Simulation summary

compound; space group; case; method; remark; result
orthorhombic CsCuZnSe2; Cmme; neutral Cu self-interstitial (Cu(i)), 30-atom supercell; r²SCAN; -; "theoretical widest gap near the Fermi level 1.726 eV; theoretical gap between filled and empty levels 0.000 eV"
tetragonal Al2PSb; I-42d; (110) surface, film 6.2 angstroms in thickness; LDA; doubtful: it includes the strain energy of another functional's geometry; surface energy 0.92 J/m²
YMnAu4; -; (110) film, ~8 Å thick, outermost Au replaced by Cu; PBEsol; -; "mean distance to the nearest neighbour 2.657 Å; height between the outermost atoms 5.113 Å; distance from a replaced site to the nearest atom of the rest of the film 2.521 Å"
tetragonal BaCo2Si2; I4/mmm; -; PBEsol; -; volume 17.9 Å³ per atom